Formula; System; Theory; Remark; Segregation energy at the most stable site, relative to an interstitial site in bulk Au (negative = favorable segregation) [eV]
C at the Σ5 symmetric tilt grain boundary on the (210) plane with [001] tilt axis in fcc Au; solute concentration at the boundary of 1 atom/0.76 nm²; DFT-r2SCAN; this method missed its lab check; -0.70